DFT results

PET-OMAD-S (machine-learned potential) predicts that ZnInGaS4 [I-4] has an enthalpy of formation of -0.70 eV/atom.
GGA-PBEsol predicts that K4SeTe [R-3m] has an enthalpy of formation of -1.04 eV/atom.
rSCAN gives trigonal K3ClBr2 [P-3m1] an enthalpy of formation of -2.09 eV/atom.
AM05 predicts that tetragonal CuNiCo [I4mm] has an enthalpy of formation of 0.07 eV/atom.
DFT-LDA gives MgYZn2Ga [I-4m2] an enthalpy of formation of -0.38 eV/atom.
r²SCAN+SOC predicts that orthorhombic SnGaZn4 [Pmmm] has an enthalpy of formation of 0.16 eV/atom.
r²SCAN gives orthorhombic FeB4 [Immm] an enthalpy of formation of -0.07 eV/atom.
r²SCAN gives orthorhombic CuCN2 [Cmcm] (remark: doubtful: a missing or small moment may come from starting with too little spin, or none) an enthalpy of formation of 0.31 eV/atom.
r²SCAN predicts that tetragonal Ag3PS4 [I-42m] has an enthalpy of formation of -0.27 eV/atom.
r²SCAN predicts that Mg3Cd2Se5 [I-4m2] has an enthalpy of formation of -1.18 eV/atom.
r²SCAN+rVV10 predicts that CaC2 [P42/mnm] has an enthalpy of formation of -0.13 eV/atom. Experimentally, CaC2 (C11, I4/mmm) has a formation enthalpy of -59.8 kJ/mol (298 K).
GGA-PBEsol gives rhombohedral TaAgO3 [R-3c] an enthalpy of formation of -2.02 eV/atom.
PET-OMat-S (machine-learned potential) predicts that hexagonal GaNi2Ca [P63/mmc] has an enthalpy of formation of -0.38 eV/atom.
PET-MAD-S 1.6 (machine-learned potential) gives BeHg3S4 [P-43m] an enthalpy of formation of -0.46 eV/atom.
r²SCAN predicts that trigonal Mg6Te5S [P31m] has an enthalpy of formation of -1.14 eV/atom.
AM05 predicts that tetragonal Au3AgCs6I2 [I4mm] has an enthalpy of formation of -0.70 eV/atom.